Calculated properties

[r2SCAN meta-GGA] monoclinic AlPO4 (P2_1, no. 4), biaxial ε∥ = +2.4%, (001) plane (remark: without LO-TO splitting): highest Γ-point phonon frequency = 1266 cm^-1
[DFT (PBEsol)] tetragonal SrGaScS4 (P4/nbm, no. 125) (remark: without LO-TO splitting): highest Γ-point phonon frequency = 416 cm^-1
[DFT (PBEsol)] orthorhombic Cd5Se3Te2 (Imm2, no. 44) (remark: without LO-TO splitting): highest Γ-point phonon frequency = 190 cm^-1
[DFT (PBEsol)] trigonal Mg2PbS3 (P-3m1, no. 164), biaxial ε∥ = +2%, (0001) plane (remark: without LO-TO splitting): highest Γ-point phonon frequency = 331 cm^-1
[DFT (PBEsol)] cubic ZrCuAuZn (F-43m, no. 216) (remark: without LO-TO splitting): highest Γ-point phonon frequency = 190 cm^-1
[r2SCAN meta-GGA] cubic CoAl (P2_13, no. 198) (remark: without LO-TO splitting): highest Γ-point phonon frequency = 426 cm^-1
[BEEF-vdW] rhombohedral Ga5N2As2Sb (R3m, no. 160) (remark: doubtful: differences from other cells or methods may come from unequal k-meshes, smearings or other settings; without LO-TO splitting): highest Γ-point phonon frequency = 566 cm^-1
[r2SCAN meta-GGA] tetragonal GaAl4P5 (I-4, no. 82), biaxial ε∥ = +0.8%, (001) plane (remark: without LO-TO splitting): highest Γ-point phonon frequency = 438 cm^-1
[AM05] cubic BeGaB (F-43m, no. 216) (remark: without LO-TO splitting): highest Γ-point phonon frequency = 470 cm^-1
[HSE06 hybrid DFT] orthorhombic Rb3CuI2 (Immm, no. 71), at the lattice parameters of Rb3AuI2 (remark: without LO-TO splitting): highest Γ-point phonon frequency = 77 cm^-1
[r2SCAN meta-GGA] cubic MgPd2Ga (Fm-3m, no. 225) (remark: without LO-TO splitting): highest Γ-point phonon frequency = 284 cm^-1
[DFT (PBEsol)] rhombohedral Ti2PtNiGe2 (R3m, no. 160), under uniaxial strain of +2% in the [0001] direction, other dimensions fixed (remark: without LO-TO splitting): highest Γ-point phonon frequency = 284 cm^-1
[PET-MAD-S 1.6 (machine-learned potential)] rhombohedral BaSrTe2 (R3m, no. 160) (remark: without LO-TO splitting): highest Γ-point phonon frequency = 145 cm^-1
[r2SCAN meta-GGA] trigonal CsNaZn2Sb2 (P-3m1, no. 164) (remark: without LO-TO splitting): highest Γ-point phonon frequency = 206 cm^-1
[HSE06 hybrid DFT] hexagonal SrPtP (P-6m2, no. 187) (remark: without LO-TO splitting): highest Γ-point phonon frequency = 312 cm^-1
[r2SCAN meta-GGA] tetragonal Cs2Na2Mg4As3P (I4mm, no. 107) (remark: without LO-TO splitting): highest Γ-point phonon frequency = 360 cm^-1
[DFT-LDA] diamond (C) (remark: without LO-TO splitting): highest Γ-point phonon frequency = 1323 cm^-1; vs measured: highest zone-centre phonon 1332 cm⁻¹ (diamond, single crystal, T2g, Raman)
[MACE-MPA-0 (machine-learned potential)] trigonal Cr2MoVN4 (P3m1, no. 156), biaxial ε∥ = +2.4%, (0001) plane (remark: without LO-TO splitting): highest Γ-point phonon frequency = 537 cm^-1
[r2SCAN meta-GGA] tetragonal Co2NiAl (P4/mmm, no. 123), -2% [110] uniaxial strain (remark: without LO-TO splitting): highest Γ-point phonon frequency = 378 cm^-1
[DFT (PBEsol)] Rb2H2Se (C2/c), on the lattice of Rb2H2Te (remark: without LO-TO splitting): highest Γ-point phonon frequency = 4070 cm^-1
[PET-OMAD-S (machine-learned potential)] cubic AgSn2 (Fm-3m, no. 225), biaxial ε∥ = +0.8%, (111) plane (remark: without LO-TO splitting): highest Γ-point phonon frequency = 118 cm^-1
[r2SCAN meta-GGA] tetragonal CuBS2 (I-42d, no. 122), -1% [110] uniaxial strain (remark: without LO-TO splitting): highest Γ-point phonon frequency = 660 cm^-1
[DFT (PBEsol)] tetragonal InAu2Al (P4/mmm, no. 123) (remark: without LO-TO splitting): highest Γ-point phonon frequency = 182 cm^-1
[r2SCAN meta-GGA] tetragonal GaAl2N3 (I-4m2, no. 119) (remark: without LO-TO splitting): highest Γ-point phonon frequency = 790 cm^-1
[PET-OMat-S (machine-learned potential)] AuRh3 (P-6m2) (remark: without LO-TO splitting): highest Γ-point phonon frequency = 224 cm^-1
[rVV10] orthorhombic WO2Cl2 (Pmc2_1, no. 26), -3% equibiaxial strain in (100), other strain components zero (remark: without LO-TO splitting): highest Γ-point phonon frequency = 1012 cm^-1
[PET-OMat-S (machine-learned potential)] rhombohedral CaCoF6 (R-3m, no. 166), at the lattice parameters of BaCoF6 (remark: without LO-TO splitting): highest Γ-point phonon frequency = 541 cm^-1
[DFT (PBEsol)] cubic VO2 (Fm-3m, no. 225), at the lattice parameters of CrO2 (remark: without LO-TO splitting): highest Γ-point phonon frequency = 590 cm^-1; vs measured: unstrained VO2 (low-temperature phase, P21/c): highest zone-centre phonon 710 cm⁻¹ (infrared-active, E perpendicular to a_m, infrared spectroscopy)
[r2SCAN meta-GGA] rhombohedral Hg7STe6 (R-3m, no. 166) (remark: without LO-TO splitting): highest Γ-point phonon frequency = 152 cm^-1
[DFT (PBEsol)] trigonal GaAl2P2As (P3m1, no. 156), +1% [11-20] uniaxial strain (remark: without LO-TO splitting): highest Γ-point phonon frequency = 431 cm^-1
[HISS] PdAu2InSb (P3m1) (remark: doubtful: it relaxed to a cell whose proportions differ from the given one's by over 8%; without LO-TO splitting): highest Γ-point phonon frequency = 149 cm^-1
[HSE06 hybrid DFT] SrIr2In2 (I4/mmm) (remark: without LO-TO splitting): highest Γ-point phonon frequency = 210 cm^-1